Simulation summary

When a neutral Au vacancy in Y4Rh3Au (P4/mmm) (32-atom cell) is calculated with r²SCAN, the average outward displacement of the defect's nearest neighbors is -0.008 angstrom and the maximum atomic displacement in the host lattice is 0.044 angstrom.